Calculations on a Cl atom (bonded to Si) of intact adsorbed Si(nPr)Cl3 on amorphous Al2O3 with 7.2 OH per nm² (coverage 0.90 per nm²) with r2SCAN ΔSCF on r2SCAN+rVV10 geometries (remark: not checked against measurements; one small patch, and a learned potential made the glass; the surface is metastable, as it has a lower form; at best metastable, as a reacted form is lower; a bond of the surface opens) yield a core-level Cl 2p3/2 binding-energy shift (relative to Cl bonded to Si in gaseous Si(nPr)Cl3) of -1.26 eV, an initial-state part of the Cl 2p3/2 shift (relative to Cl bonded to Si in gaseous Si(nPr)Cl3) of -0.37 eV and a final-state (screening) part of the Cl 2p3/2 shift (relative to Cl bonded to Si in gaseous Si(nPr)Cl3) of -0.89 eV.